Relaxed structures from a DFT study of the reaction O-H* + MoO2Cl2 → O-MoO2Cl* + HCl (first ligand exchange) on hydroxylated monoclinic ZrO2(-111), with 2.3 terminal OH, 2.3 bridging OH and 2.3 H2O per nm²

They can include metastable forms, forms that only their symmetry keeps from distorting, and reference structures, such as a clean host or a free molecule. Many lattices were held, and may come from another functional. Learned potentials proposed many of the starting structures, and made any amorphous part.

A slab (2 Cl, 24 H, 1 Mo, 86 O and 36 Zr atoms), relaxed in r2SCAN+rVV10 with the first 54 atoms held:
149
Lattice="11.9703 0 0 -4.9808 11.1149 0 0 0 30" pbc="T T F"
H 5.86 0.413 6.001
H 0.212 4.119 6
H 6.529 7.819 6
H 2.756 1.686 6.136
H 9.077 5.382 6.142
H 3.428 9.094 6.138
O 3.111 2.58 6.241
H 2.304 3.185 6.204
O -2.541 6.278 6.242
H 8.622 6.88 6.203
O 3.781 9.988 6.242
H 2.974 10.592 6.203
O 6.649 0.411 6.551
O 0.999 4.117 6.552
O 7.317 7.815 6.551
H 7.423 2.475 6.791
H 1.771 6.178 6.793
H -3.879 9.885 6.791
O 7.936 3.178 7.227
O 2.284 6.882 7.227
O -3.366 10.587 7.227
O 10.723 0.509 7.805
O 5.073 4.215 7.805
O -0.578 7.92 7.805
O 4.259 0.51 7.94
O -1.391 4.214 7.941
O 4.928 7.92 7.941
Zr 9.599 2.321 8.351
Zr 3.822 2.596 8.441
Zr 3.948 6.026 8.35
Zr -1.828 6.301 8.441
Zr -1.702 9.731 8.35
Zr 4.492 10.006 8.441
O 8.315 0.715 8.514
O 2.665 4.42 8.515
O -2.986 8.125 8.513
Zr 6.312 0.16 8.611
O 1.773 2 8.566
Zr 0.662 3.865 8.612
O 8.094 5.705 8.568
Zr 6.982 7.569 8.611
O 2.442 9.41 8.565
Zr 0.514 0.441 8.912
Zr 6.833 4.146 8.912
Zr 1.183 7.851 8.912
O 5.869 2.146 9.228
O 0.219 5.851 9.228
O 6.539 9.556 9.228
O -0.573 2.288 9.497
O 5.747 5.994 9.497
O 0.096 9.698 9.497
O 8.567 3.174 9.825
O 2.917 6.88 9.825
O -2.733 10.584 9.825
O 3.775 2.895 10.49
O -1.874 6.601 10.498
O 4.442 10.315 10.49
O 6.675 0.195 10.877
O 1.025 3.919 10.888
O 7.346 7.608 10.876
O 0.894 7.743 11.05
O 0.216 0.338 11.053
O 6.539 4.038 11.051
Zr 5.526 2.038 11.398
Zr -0.141 5.751 11.397
Zr 6.191 9.459 11.398
O -1.406 4.164 11.646
O 4.914 7.865 11.618
O 4.252 0.455 11.659
Zr -0.259 2.355 11.693
Zr 6.061 6.053 11.654
Zr 0.411 9.757 11.665
Zr 2.946 7.28 11.837
O -1.563 9.144 11.837
Zr -2.716 10.965 11.845
O 9.745 1.73 11.87
Zr 8.594 3.552 11.855
O 4.082 5.445 11.854
Zr 8.47 0.138 12.081
Zr 2.829 3.843 12.066
Zr -2.836 7.571 12.082
O 1.791 1.861 12.431
O 8.102 5.568 12.437
O 2.449 9.275 12.451
O 7.314 1.991 12.607
O 1.661 5.714 12.642
O -3.991 9.41 12.597
O 4.561 2.986 12.975
O -1.063 6.709 12.998
O 5.206 10.353 12.989
O -0.231 2.757 13.722
O 6.066 6.455 13.687
O 0.415 10.087 13.705
O 8.927 3.612 14.019
O 3.267 7.34 13.989
O -2.37 11.011 14.004
O 8.112 0.042 14.247
O 2.478 3.743 14.23
O -3.192 7.487 14.221
Zr 1.502 1.739 14.569
Zr 7.81 5.461 14.556
Zr 2.173 9.174 14.608
O 0.215 0.178 14.762
Zr 2.036 5.737 14.785
Zr 7.68 2.034 14.859
O 6.548 3.888 14.852
Zr -3.622 9.449 14.881
O 5.663 1.47 14.961
Zr 4.512 3.29 15.024
Zr -1.12 7.029 15.032
O 0.945 7.587 15.04
Zr 5.19 10.727 15.039
O 0.067 5.172 15.067
O 6.358 8.88 15.066
Zr 5.051 7.303 15.181
Zr -0.597 10.99 15.184
Zr -1.27 3.596 15.272
O 9.717 1.676 15.53
O 4.004 5.408 15.559
O -2.4 5.454 15.583
O -1.554 9.062 15.558
O 3.267 1.686 15.694
O 3.933 9.095 15.707
O 0.425 2.549 16.253
O 6.664 6.317 16.269
O 1.095 10.171 16.278
H 1.606 10.879 16.71
O 7.34 1.849 16.925
H 0.885 3.068 16.923
H 7.214 6.744 16.941
O -3.842 9.625 16.941
O 1.734 5.554 17.064
O 5.245 3.393 17.205
O 5.917 10.896 17.197
H 11.154 0.716 17.252
H 6.051 2.782 17.262
H 5.612 4.29 17.254
H 0.885 6.016 17.295
O -0.676 6.756 17.326
H 6.792 10.382 17.269
H 8.12 1.857 17.491
H -3.082 9.545 17.521
O -1.304 4.194 17.556
H 2.42 5.795 17.695
H -0.456 7.61 17.726
O 8.782 6.165 18.345
Mo -1.682 5.484 18.652
Cl -0.235 6.662 20.09
Cl 9.765 4.186 20.463

A slab (2 Cl, 24 H, 1 Mo, 86 O and 36 Zr atoms), relaxed in r2SCAN+rVV10 with the first 54 atoms held:
149
Lattice="11.9703 0 0 -4.9808 11.1149 0 0 0 30" pbc="T T F"
H 5.86 0.413 6.001
H 0.212 4.119 6
H 6.529 7.819 6
H 2.756 1.686 6.136
H 9.077 5.382 6.142
H 3.428 9.094 6.138
O 3.111 2.58 6.241
H 2.304 3.185 6.204
O -2.541 6.278 6.242
H 8.622 6.88 6.203
O 3.781 9.988 6.242
H 2.974 10.592 6.203
O 6.649 0.411 6.551
O 0.999 4.117 6.552
O 7.317 7.815 6.551
H 7.423 2.475 6.791
H 1.771 6.178 6.793
H -3.879 9.885 6.791
O 7.936 3.178 7.227
O 2.284 6.882 7.227
O -3.366 10.587 7.227
O 10.723 0.509 7.805
O 5.073 4.215 7.805
O -0.578 7.92 7.805
O 4.259 0.51 7.94
O -1.391 4.214 7.941
O 4.928 7.92 7.941
Zr 9.599 2.321 8.351
Zr 3.822 2.596 8.441
Zr 3.948 6.026 8.35
Zr -1.828 6.301 8.441
Zr -1.702 9.731 8.35
Zr 4.492 10.006 8.441
O 8.315 0.715 8.514
O 2.665 4.42 8.515
O -2.986 8.125 8.513
Zr 6.312 0.16 8.611
O 1.773 2 8.566
Zr 0.662 3.865 8.612
O 8.094 5.705 8.568
Zr 6.982 7.569 8.611
O 2.442 9.41 8.565
Zr 0.514 0.441 8.912
Zr 6.833 4.146 8.912
Zr 1.183 7.851 8.912
O 5.869 2.146 9.228
O 0.219 5.851 9.228
O 6.539 9.556 9.228
O -0.573 2.288 9.497
O 5.747 5.994 9.497
O 0.096 9.698 9.497
O 8.567 3.174 9.825
O 2.917 6.88 9.825
O -2.733 10.584 9.825
O 3.786 2.916 10.484
O -1.881 6.601 10.5
O 4.454 10.334 10.489
O 6.683 0.209 10.884
O 1.023 3.921 10.883
O 7.349 7.614 10.876
O 6.541 4.044 11.046
O 0.214 0.328 11.058
O 0.89 7.745 11.05
Zr 5.526 2.048 11.399
Zr -0.144 5.755 11.4
Zr 6.194 9.453 11.397
O 4.248 0.458 11.61
O -1.403 4.158 11.645
Zr 6.055 6.058 11.642
O 4.905 7.862 11.578
Zr -0.248 2.349 11.692
Zr 0.407 9.767 11.667
Zr 2.941 7.284 11.836
O -1.559 9.142 11.849
Zr -2.711 10.969 11.842
O 9.755 1.734 11.91
Zr 8.601 3.567 11.856
O 4.087 5.449 11.879
Zr 8.471 0.141 12.079
Zr 2.823 3.844 12.063
Zr -2.831 7.563 12.093
O 1.805 1.867 12.405
O 8.081 5.575 12.44
O 2.442 9.282 12.436
O 7.332 2.022 12.61
O 1.652 5.717 12.633
O -3.981 9.393 12.621
O 4.544 2.959 12.974
O -1.087 6.69 13.003
O 5.172 10.275 12.994
O -0.192 2.755 13.719
O 6.08 6.536 13.676
O 0.434 10.166 13.697
O 3.253 7.356 13.982
O -2.326 11.041 13.971
O 8.967 3.726 14.079
O 8.108 0.059 14.238
O 2.463 3.756 14.219
O -3.179 7.456 14.258
O 0.19 0.173 14.562
Zr 1.538 1.714 14.561
Zr 7.748 5.501 14.561
Zr 2.177 9.204 14.584
O 6.524 3.923 14.726
Zr 7.687 2.062 14.849
Zr 2.002 5.746 14.778
O 0.92 7.612 14.946
Zr -3.607 9.487 14.863
O 5.7 1.498 15.02
Zr 4.508 3.329 15.021
O -0.01 5.188 15.047
Zr 5.216 10.737 15.024
Zr -1.105 7.093 15.051
Zr 5.027 7.326 15.185
O 6.426 8.891 15.236
Zr -0.596 11.028 15.204
Zr -1.221 3.54 15.266
O 9.731 1.654 15.459
O 3.973 5.44 15.527
O -1.517 9.071 15.48
O 3.307 1.731 15.669
O 3.937 9.112 15.687
O 9.446 5.515 15.898
O 0.474 2.516 16.205
O 6.552 6.26 16.255
O 1.092 10.15 16.274
O -3.464 10.544 16.674
H 1.616 10.808 16.757
O 7.425 2.076 16.912
H 7.096 6.775 16.894
H 0.865 2.886 17.002
O 1.676 5.61 17.019
H 7.016 10.807 17.092
O 6.018 11.018 17.138
H 6.119 2.947 17.229
O 5.292 3.53 17.15
H 5.638 4.439 17.206
O -0.652 6.698 17.232
H 10.971 0.863 17.263
H 0.788 6.033 17.268
H -3.005 10.04 17.359
H 8.183 2.194 17.494
O -1.408 3.863 17.47
H 2.353 5.809 17.674
H -0.67 7.51 17.754
Mo -2.303 5.327 17.881
Cl -3.36 7.672 17.934
O 8.141 4.749 18.295
Cl -1.434 5.753 19.965

A slab (2 Cl, 24 H, 1 Mo, 86 O and 36 Zr atoms), relaxed in r2SCAN+rVV10 with the first 54 atoms held:
149
Lattice="11.9703 0 0 -4.9808 11.1149 0 0 0 30" pbc="T T F"
H 5.86 0.413 6.001
H 0.212 4.119 6
H 6.529 7.819 6
H 2.756 1.686 6.136
H 9.077 5.382 6.142
H 3.428 9.094 6.138
O 3.111 2.58 6.241
H 2.304 3.185 6.204
O -2.541 6.278 6.242
H 8.622 6.88 6.203
O 3.781 9.988 6.242
H 2.974 10.592 6.203
O 6.649 0.411 6.551
O 0.999 4.117 6.552
O 7.317 7.815 6.551
H 7.423 2.475 6.791
H 1.771 6.178 6.793
H -3.879 9.885 6.791
O 7.936 3.178 7.227
O 2.284 6.882 7.227
O -3.366 10.587 7.227
O 10.723 0.509 7.805
O 5.073 4.215 7.805
O -0.578 7.92 7.805
O 4.259 0.51 7.94
O -1.391 4.214 7.941
O 4.928 7.92 7.941
Zr 9.599 2.321 8.351
Zr 3.822 2.596 8.441
Zr 3.948 6.026 8.35
Zr -1.828 6.301 8.441
Zr -1.702 9.731 8.35
Zr 4.492 10.006 8.441
O 8.315 0.715 8.514
O 2.665 4.42 8.515
O -2.986 8.125 8.513
Zr 6.312 0.16 8.611
O 1.773 2 8.566
Zr 0.662 3.865 8.612
O 8.094 5.705 8.568
Zr 6.982 7.569 8.611
O 2.442 9.41 8.565
Zr 0.514 0.441 8.912
Zr 6.833 4.146 8.912
Zr 1.183 7.851 8.912
O 5.869 2.146 9.228
O 0.219 5.851 9.228
O 6.539 9.556 9.228
O -0.573 2.288 9.497
O 5.747 5.994 9.497
O 0.096 9.698 9.497
O 8.567 3.174 9.825
O 2.917 6.88 9.825
O -2.733 10.584 9.825
O 3.787 2.91 10.487
O -1.879 6.599 10.485
O 4.453 10.334 10.483
O 6.681 0.225 10.892
O 1.03 3.917 10.877
O 7.341 7.602 10.87
O 6.534 4.038 11.044
O 0.215 0.337 11.051
O 0.886 7.741 11.06
Zr 5.526 2.049 11.402
Zr -0.131 5.746 11.378
Zr 6.189 9.456 11.389
O 4.245 0.452 11.603
O -1.399 4.153 11.619
O 4.909 7.862 11.609
Zr -0.251 2.349 11.675
Zr 6.049 6.048 11.655
Zr 0.409 9.78 11.71
Zr 8.601 3.576 11.849
Zr 2.935 7.281 11.835
O 9.756 1.752 11.906
O 4.078 5.441 11.87
O -1.548 9.127 11.886
Zr -2.698 10.966 11.851
Zr 8.473 0.158 12.076
Zr 2.825 3.839 12.065
Zr -2.847 7.551 12.058
O 1.792 1.864 12.405
O 8.08 5.566 12.433
O 2.465 9.288 12.407
O 7.338 2.041 12.628
O 1.643 5.705 12.644
O -3.978 9.402 12.582
O 4.525 2.926 12.987
O -1.12 6.606 12.974
O 5.21 10.345 12.966
O -0.192 2.773 13.73
O 6.063 6.459 13.692
O 0.47 10.224 13.727
O 3.266 7.345 13.976
O -2.329 11.064 14.02
O 8.996 3.757 14.098
O 8.131 0.069 14.218
O 2.448 3.772 14.218
O -3.213 7.427 14.204
Zr 1.556 1.731 14.549
O 6.501 3.942 14.644
Zr 7.757 5.494 14.571
Zr 2.192 9.211 14.552
O 0.239 0.164 14.72
Zr 1.994 5.755 14.784
O 0.886 7.6 14.752
Zr -3.615 9.453 14.828
Zr 7.685 2.083 14.859
Zr -1.102 7.132 14.947
Zr 4.511 3.343 15.032
O 6.363 8.85 15.013
Zr 5.211 10.705 15.007
O 5.735 1.531 15.162
Zr 5.013 7.326 15.176
Zr -1.233 3.471 15.278
O 0.03 5.192 15.314
O -1.551 9.063 15.32
Zr -0.581 11.049 15.355
O 9.747 1.622 15.459
O 3.95 5.413 15.549
O 3.286 1.769 15.667
O 3.948 9.102 15.677
O -2.46 5.62 15.945
O 0.466 2.463 16.248
O 1.205 10.078 16.179
O 6.618 6.33 16.292
O 7.688 2.792 16.802
H 7.137 6.898 16.881
O -3.838 9.447 16.884
O 1.928 6.511 17
H 0.863 2.792 17.059
O 5.301 3.642 17.147
H 1.276 9.994 17.133
H 6.23 3.236 17.198
H 5.477 4.596 17.191
O -0.838 7.156 17.197
H 6.829 10.25 17.189
O 5.963 10.797 17.155
H 11.222 0.603 17.275
H 1.024 6.773 17.278
H 8.385 2.563 17.424
H -3.062 9.726 17.402
O -1.596 3.748 17.5
H -1.007 8.024 17.608
H 2.32 6.007 17.723
Mo -1.833 5.464 17.788
Cl -1.109 10.697 17.863
O 8.723 5.707 18.65
Cl -0.238 5.546 19.497

A slab (2 Cl, 24 H, 1 Mo, 86 O and 36 Zr atoms), relaxed in r2SCAN+rVV10 with the first 54 atoms held:
149
Lattice="11.9703 0 0 -4.9808 11.1149 0 0 0 30" pbc="T T F"
H 5.86 0.413 6.001
H 0.212 4.119 6
H 6.529 7.819 6
H 2.756 1.686 6.136
H 9.077 5.382 6.142
H 3.428 9.094 6.138
O 3.111 2.58 6.241
H 2.304 3.185 6.204
O -2.541 6.278 6.242
H 8.622 6.88 6.203
O 3.781 9.988 6.242
H 2.974 10.592 6.203
O 6.649 0.411 6.551
O 0.999 4.117 6.552
O 7.317 7.815 6.551
H 7.423 2.475 6.791
H 1.771 6.178 6.793
H -3.879 9.885 6.791
O 7.936 3.178 7.227
O 2.284 6.882 7.227
O -3.366 10.587 7.227
O 10.723 0.509 7.805
O 5.073 4.215 7.805
O -0.578 7.92 7.805
O 4.259 0.51 7.94
O -1.391 4.214 7.941
O 4.928 7.92 7.941
Zr 9.599 2.321 8.351
Zr 3.822 2.596 8.441
Zr 3.948 6.026 8.35
Zr -1.828 6.301 8.441
Zr -1.702 9.731 8.35
Zr 4.492 10.006 8.441
O 8.315 0.715 8.514
O 2.665 4.42 8.515
O -2.986 8.125 8.513
Zr 6.312 0.16 8.611
O 1.773 2 8.566
Zr 0.662 3.865 8.612
O 8.094 5.705 8.568
Zr 6.982 7.569 8.611
O 2.442 9.41 8.565
Zr 0.514 0.441 8.912
Zr 6.833 4.146 8.912
Zr 1.183 7.851 8.912
O 5.869 2.146 9.228
O 0.219 5.851 9.228
O 6.539 9.556 9.228
O -0.573 2.288 9.497
O 5.747 5.994 9.497
O 0.096 9.698 9.497
O 8.567 3.174 9.825
O 2.917 6.88 9.825
O -2.733 10.584 9.825
O 3.789 2.921 10.487
O -1.874 6.612 10.494
O 4.451 10.334 10.487
O 6.683 0.21 10.88
O 1.028 3.924 10.885
O 7.346 7.612 10.873
O 6.538 4.043 11.049
O 0.214 0.337 11.055
O 0.889 7.743 11.052
Zr 5.526 2.045 11.398
Zr -0.138 5.751 11.391
Zr 6.191 9.458 11.393
O 4.245 0.454 11.592
O -1.408 4.161 11.621
O 4.907 7.861 11.585
Zr -0.254 2.357 11.694
Zr 6.056 6.057 11.655
Zr 0.407 9.77 11.667
Zr 2.943 7.282 11.838
Zr -2.71 10.976 11.843
O 9.753 1.74 11.906
Zr 8.595 3.569 11.852
O 4.09 5.443 11.891
O -1.552 9.142 11.874
Zr 8.471 0.148 12.078
Zr 2.827 3.84 12.069
Zr -2.84 7.566 12.078
O 1.798 1.873 12.409
O 8.09 5.58 12.432
O 2.443 9.283 12.429
O 7.327 2.016 12.611
O 1.655 5.717 12.643
O -3.982 9.407 12.596
O 4.528 2.915 12.988
O -1.101 6.653 12.994
O 5.179 10.299 12.984
O -0.189 2.797 13.717
O 6.089 6.529 13.689
O 0.45 10.221 13.697
O 3.278 7.363 13.982
O -2.333 11.061 13.986
O 8.964 3.713 14.052
O 8.111 0.061 14.24
O 2.476 3.767 14.233
O -3.192 7.475 14.234
O 0.203 0.192 14.614
Zr 1.528 1.746 14.559
O 6.505 3.938 14.649
Zr 7.787 5.494 14.561
Zr 2.196 9.208 14.573
Zr 7.692 2.081 14.849
Zr 2.01 5.76 14.783
Zr -3.609 9.496 14.848
O 0.908 7.62 14.865
Zr 4.519 3.331 15.033
Zr -1.108 7.103 15.006
Zr 5.21 10.739 15.019
O 5.725 1.518 15.136
O 0.05 5.194 15.154
Zr 5.043 7.331 15.188
O 6.399 8.894 15.162
Zr -0.581 11.028 15.218
Zr -1.256 3.562 15.275
O 9.744 1.653 15.428
O -1.541 9.087 15.438
O 3.972 5.443 15.556
O 3.292 1.718 15.685
O 3.932 9.108 15.703
O -2.437 5.517 15.798
O 0.442 2.516 16.231
O 1.097 10.078 16.237
O 6.613 6.27 16.264
O -3.637 10.146 16.808
O 7.601 2.535 16.865
H 0.843 2.867 17.031
H 1.558 10.504 16.967
O 5.308 3.618 17.146
H 5.524 4.566 17.143
O 1.748 5.982 17.078
H 7.132 6.492 17.055
H 11.037 0.818 17.247
H 6.219 3.163 17.207
H 6.919 10.617 17.176
O 5.958 10.973 17.152
H 0.906 6.415 17.343
O -0.88 6.932 17.25
H 8.393 2.599 17.409
O -1.632 3.827 17.46
H -2.968 9.925 17.469
H 2.429 6.159 17.734
Mo -1.897 5.54 17.875
H -0.928 8.46 17.999
O 8.473 5.938 18.29
Cl -1.028 9.582 18.703
Cl -0.861 5.511 19.923

A slab (2 Cl, 24 H, 1 Mo, 86 O and 36 Zr atoms), relaxed in r2SCAN+rVV10 with the first 54 atoms held:
149
Lattice="11.9703 0 0 -4.9808 11.1149 0 0 0 30" pbc="T T F"
H 5.86 0.413 6.001
H 0.212 4.119 6
H 6.529 7.819 6
H 2.756 1.686 6.136
H 9.077 5.382 6.142
H 3.428 9.094 6.138
O 3.111 2.58 6.241
H 2.304 3.185 6.204
O -2.541 6.278 6.242
H 8.622 6.88 6.203
O 3.781 9.988 6.242
H 2.974 10.592 6.203
O 6.649 0.411 6.551
O 0.999 4.117 6.552
O 7.317 7.815 6.551
H 7.423 2.475 6.791
H 1.771 6.178 6.793
H -3.879 9.885 6.791
O 7.936 3.178 7.227
O 2.284 6.882 7.227
O -3.366 10.587 7.227
O 10.723 0.509 7.805
O 5.073 4.215 7.805
O -0.578 7.92 7.805
O 4.259 0.51 7.94
O -1.391 4.214 7.941
O 4.928 7.92 7.941
Zr 9.599 2.321 8.351
Zr 3.822 2.596 8.441
Zr 3.948 6.026 8.35
Zr -1.828 6.301 8.441
Zr -1.702 9.731 8.35
Zr 4.492 10.006 8.441
O 8.315 0.715 8.514
O 2.665 4.42 8.515
O -2.986 8.125 8.513
Zr 6.312 0.16 8.611
O 1.773 2 8.566
Zr 0.662 3.865 8.612
O 8.094 5.705 8.568
Zr 6.982 7.569 8.611
O 2.442 9.41 8.565
Zr 0.514 0.441 8.912
Zr 6.833 4.146 8.912
Zr 1.183 7.851 8.912
O 5.869 2.146 9.228
O 0.219 5.851 9.228
O 6.539 9.556 9.228
O -0.573 2.288 9.497
O 5.747 5.994 9.497
O 0.096 9.698 9.497
O 8.567 3.174 9.825
O 2.917 6.88 9.825
O -2.733 10.584 9.825
O 3.772 2.893 10.498
O -1.869 6.623 10.49
O 4.452 10.317 10.484
O 6.673 0.218 10.882
O 1.027 3.903 10.877
O 7.351 7.616 10.885
O 0.223 0.338 11.047
O 6.541 4.039 11.05
O 0.883 7.741 11.057
Zr 5.512 2.047 11.392
Zr -0.13 5.749 11.398
Zr 6.196 9.455 11.397
O 4.247 0.456 11.639
O -1.41 4.156 11.593
O 4.919 7.868 11.631
Zr -0.264 2.347 11.653
Zr 6.058 6.059 11.669
Zr 0.417 9.761 11.698
Zr 8.594 3.582 11.837
O 4.086 5.434 11.842
Zr 2.935 7.264 11.84
O 9.733 1.746 11.869
O -1.546 9.143 11.906
Zr -2.699 10.977 11.857
Zr 8.471 0.143 12.06
Zr 2.813 3.856 12.085
Zr -2.827 7.55 12.08
O 1.77 1.864 12.449
O 8.095 5.576 12.443
O 2.471 9.279 12.41
O 7.304 2.014 12.635
O 1.665 5.69 12.613
O -3.971 9.428 12.612
O 4.569 2.983 13
O -1.14 6.582 12.995
O 5.23 10.405 12.963
O -0.234 2.799 13.686
O 6.069 6.413 13.7
O 0.463 10.184 13.72
O 8.911 3.645 13.984
O 3.31 7.326 13.973
O -2.342 11.104 14.061
O 8.12 0.051 14.215
O 2.465 3.757 14.244
O -3.182 7.467 14.234
Zr 1.476 1.783 14.589
Zr 7.824 5.493 14.596
O 0.854 7.591 14.58
Zr 2.19 9.134 14.559
O 0.231 0.199 14.835
Zr 7.674 2.043 14.776
Zr -3.626 9.456 14.848
Zr 2.044 5.78 14.853
O 6.337 8.891 14.924
Zr 4.535 3.355 15.026
O 6.584 3.899 14.993
Zr -1.109 7.036 15.033
Zr 5.178 10.722 15.006
O 5.678 1.485 15.067
Zr -1.272 3.612 15.183
O 0.102 5.193 15.221
Zr 5.049 7.309 15.195
Zr -0.574 10.983 15.28
O 9.643 1.722 15.54
O 4.118 5.341 15.498
O -1.591 9.093 15.516
O -2.375 5.405 15.684
O 3.964 9.13 15.663
O 3.187 1.791 15.85
O 1.121 9.923 16.209
O 0.274 2.587 16.256
O 6.751 6.484 16.267
O 2.153 6.757 16.707
H 7.261 7.21 16.679
H 0.813 3.074 16.912
O -4.006 9.139 16.891
O 7.396 1.893 17.044
H 1.518 10.306 16.997
H 0.684 7.055 17.11
O -0.308 7.307 17.144
H -0.296 8.272 17.241
H 6.675 10.117 17.231
O 5.898 10.761 17.178
H 11.289 0.52 17.29
H 6.552 2.337 17.32
O 5.015 3.056 17.276
H 2.634 6.256 17.377
O 4.424 0.299 17.512
H -3.257 9.224 17.491
H 8.107 2.089 17.663
H 5.013 3.91 17.73
Mo 3.621 1.748 18.087
Cl 2.329 3.886 18.097
Cl 1.608 0.746 18.607
O 4.255 1.976 19.619

A slab (2 Cl, 24 H, 1 Mo, 86 O and 36 Zr atoms), relaxed in r2SCAN+rVV10 with the first 54 atoms held:
149
Lattice="11.9703 0 0 -4.9808 11.1149 0 0 0 30" pbc="T T F"
H 5.86 0.413 6.001
H 0.212 4.119 6
H 6.529 7.819 6
H 2.756 1.686 6.136
H 9.077 5.382 6.142
H 3.428 9.094 6.138
O 3.111 2.58 6.241
H 2.304 3.185 6.204
O -2.541 6.278 6.242
H 8.622 6.88 6.203
O 3.781 9.988 6.242
H 2.974 10.592 6.203
O 6.649 0.411 6.551
O 0.999 4.117 6.552
O 7.317 7.815 6.551
H 7.423 2.475 6.791
H 1.771 6.178 6.793
H -3.879 9.885 6.791
O 7.936 3.178 7.227
O 2.284 6.882 7.227
O -3.366 10.587 7.227
O 10.723 0.509 7.805
O 5.073 4.215 7.805
O -0.578 7.92 7.805
O 4.259 0.51 7.94
O -1.391 4.214 7.941
O 4.928 7.92 7.941
Zr 9.599 2.321 8.351
Zr 3.822 2.596 8.441
Zr 3.948 6.026 8.35
Zr -1.828 6.301 8.441
Zr -1.702 9.731 8.35
Zr 4.492 10.006 8.441
O 8.315 0.715 8.514
O 2.665 4.42 8.515
O -2.986 8.125 8.513
Zr 6.312 0.16 8.611
O 1.773 2 8.566
Zr 0.662 3.865 8.612
O 8.094 5.705 8.568
Zr 6.982 7.569 8.611
O 2.442 9.41 8.565
Zr 0.514 0.441 8.912
Zr 6.833 4.146 8.912
Zr 1.183 7.851 8.912
O 5.869 2.146 9.228
O 0.219 5.851 9.228
O 6.539 9.556 9.228
O -0.573 2.288 9.497
O 5.747 5.994 9.497
O 0.096 9.698 9.497
O 8.567 3.174 9.825
O 2.917 6.88 9.825
O -2.733 10.584 9.825
O 3.786 2.908 10.484
O -1.881 6.6 10.496
O 4.449 10.328 10.49
O 6.682 0.209 10.886
O 1.023 3.923 10.882
O 7.348 7.606 10.875
O 6.544 4.044 11.047
O 0.89 7.745 11.049
O 0.212 0.33 11.058
Zr 5.529 2.046 11.398
Zr -0.14 5.751 11.391
Zr 6.191 9.455 11.397
O 4.248 0.458 11.624
O -1.404 4.16 11.636
O 4.91 7.862 11.599
Zr -0.256 2.355 11.701
Zr 6.06 6.053 11.654
Zr 0.407 9.765 11.667
Zr 2.943 7.285 11.835
O -1.561 9.137 11.846
Zr -2.713 10.963 11.839
O 9.752 1.736 11.906
Zr 8.601 3.568 11.859
O 4.084 5.451 11.866
Zr 8.472 0.142 12.083
Zr 2.825 3.851 12.056
Zr -2.837 7.558 12.085
O 1.799 1.867 12.399
O 2.446 9.282 12.441
O 8.093 5.568 12.453
O 7.332 2.025 12.618
O 1.653 5.719 12.631
O -3.984 9.391 12.611
O 4.558 2.98 12.966
O -1.091 6.677 12.991
O 5.183 10.298 12.991
O -0.214 2.772 13.732
O 6.084 6.494 13.683
O 0.425 10.141 13.695
O 3.252 7.344 13.983
O -2.341 11.029 13.976
O 8.978 3.716 14.089
O 8.113 0.06 14.237
O 2.467 3.755 14.204
O -3.183 7.455 14.254
Zr 1.532 1.725 14.536
O 0.198 0.171 14.61
Zr 7.795 5.491 14.594
Zr 2.173 9.197 14.589
O 6.549 3.914 14.819
Zr 2.017 5.747 14.773
Zr 7.688 2.055 14.863
O 0.913 7.61 14.936
Zr -3.612 9.483 14.864
O 5.686 1.483 14.966
Zr 4.512 3.314 15.009
Zr -1.112 7.069 15.02
Zr 5.208 10.738 15.029
O 0.019 5.19 15.071
Zr 5.032 7.317 15.176
O 6.409 8.884 15.19
Zr -0.595 11.018 15.194
Zr -1.23 3.567 15.317
O 9.725 1.669 15.502
O 3.989 5.402 15.519
O -1.539 9.059 15.497
O 3.292 1.711 15.661
O 3.937 9.11 15.673
O 9.501 5.497 15.926
O 0.507 2.535 16.174
O 6.584 6.321 16.251
O 1.091 10.162 16.274
H 1.611 10.852 16.723
H 7.125 6.886 16.833
O -3.573 10.34 16.778
O 7.343 1.869 16.917
O 1.8 5.92 17.038
H 0.818 2.65 17.074
H 6.955 10.686 17.139
H 6.027 2.76 17.235
O 5.219 3.373 17.178
O -0.687 6.851 17.23
O 5.954 10.928 17.162
H 5.593 4.258 17.321
H 0.861 6.065 17.321
H 10.897 0.758 17.363
H -3.144 9.777 17.434
H 8.088 2.004 17.514
H -0.454 7.694 17.647
H 2.29 5.418 17.696
O 8.602 7.503 17.657
Cl -1.211 3.823 18.004
Mo -2.461 6.104 18.07
Cl 7.744 4.738 18.705
O -1.802 6.465 19.573
